{"compound": "gaseous GaF2(OH)", "method": "PBE0-D3(BJ)", "smallest Ga-F interatomic distance, central atom to ligand [angstrom]": 1.720, "maximum Ga-F distance between the central atom and its ligands [angstrom]": 1.730, "interatomic distance between the central gallium atom and the oxygen atom of the ligand [angstrom]": 1.748, "q(Ga) of the central atom, IAO [e]": 1.50, "QTAIM charge on the central Ga [e]": 2.01}
{"compound": "gaseous GaF3(thf)", "system": "name: trifluoro(tetrahydrofuran)gallium", "method": "ωB97X-D3(BJ)", "shortest center-to-ligand Ga-F distance [angstrom]": 1.755, "center-to-ligand d_max(Ga–F) [angstrom]": 1.766, "Ga-O internuclear distance [angstrom]": 1.978, "θ_min(F–Ga–F) [°]": 115, "largest ∠F–Ga–F [°]": 120, "minimum F-Ga-O angle [°]": 98}